DFT results

Compound; Symmetry; Functional; Result
LaMoON2; P21/c; r2SCAN; "Bader partial charge averaged over La sites 2.04 e; Bader partial charge averaged over Mo sites 2.22 e; Bader partial charge averaged over O sites -1.33 e; Bader partial charge averaged over N sites -1.46 e"
TlAgPuCl5; C2/c; r2SCAN+U; "Bader partial charge averaged over Tl sites 0.79 e; Bader partial charge averaged over Ag sites 0.61 e; Bader partial charge averaged over Pu sites 2.07 e; Bader partial charge averaged over Cl sites -0.69 e"
Fe3Ni12Cu; P4/mmm; r2SCAN; "Bader partial charge averaged over Fe sites 0.52 e; Bader partial charge averaged over Ni sites -0.13 e; Bader partial charge averaged over Cu sites 0.03 e"
AlVO4; P2/c; r2SCAN; "Bader partial charge averaged over Al sites 2.60 e; Bader partial charge averaged over V sites 2.40 e; Bader partial charge averaged over O sites -1.25 e"
Cs4CdP2; R-3m; r2SCAN+rVV10; "Bader partial charge averaged over Cs sites 0.70 e; Bader partial charge averaged over Cd sites 0.04 e; Bader partial charge averaged over P sites -1.42 e"
NiRh5In6; P2/m; r2SCAN; "Bader partial charge averaged over Ni sites -0.26 e; Bader partial charge averaged over Rh sites -0.71 e; Bader partial charge averaged over In sites 0.63 e"
LaSbS2Br2; P21/c; r2SCAN+rVV10; "Bader partial charge averaged over La sites 2.00 e; Bader partial charge averaged over Sb sites 1.31 e; Bader partial charge averaged over S sites -0.96 e; Bader partial charge averaged over Br sites -0.69 e"
ZrNb6Sn6; P6/mmm; r2SCAN; "Bader partial charge averaged over Zr sites 1.38 e; Bader partial charge averaged over Nb sites 0.51 e; Bader partial charge averaged over Sn sites -0.74 e"